At the PBEsol ΔSCF on r2SCAN geometries level, Bi on Ti's site in anatase TiO2 in I41/amd (charge -1, atom: Bi with 6 O at 2.17 to 2.30 Å, part of the defect) (remark: such values missed their lab check, which had only other elements; the frozen core may make Bi's shifts too large) shows a ΔEB(Bi 4f) relative to Bi_Ti (q = +1) of -0.96 eV.
At the r2SCAN ΔSCF level, Bi on Al's site in rhombohedral LaAlO3 in R-3c (charge 0, atom: Bi with 6 O at 2.19 to 2.20 Å, part of the defect) (remark: such values missed their lab check, which had only other elements; the frozen core may make Bi's shifts too large) shows a ΔEB(Bi 4f) relative to Bi_Al (q = +2) of -1.70 eV, a Bi 4f initial-state CLS vs. Bi_Al (q = +2) of -1.80 eV and a final-state contribution to the Bi 4f core-level shift relative to Bi on the Al site in charge state +2 of 0.10 eV.